{"compound": "RbK2ReO4", "space_group": "#82", "system": "-1.6% isotropic strain within the (001) plane", "method": "HSE06", "calculated band gap [eV]": 3.37}
{"compound": "antiferroelectric KCN", "method": "PBEsol", "remark": "without LO-TO splitting", "top optical phonon [cm⁻¹]": 2098}
{"compound": "P2S3", "space_group": "#62", "method": "rVV10", "volume [Å³ per atom]": 21.2}
{"compound": "CaPd3B", "space_group": "#99", "method": "r²SCAN", "energy of formation [eV per atom]": -0.58}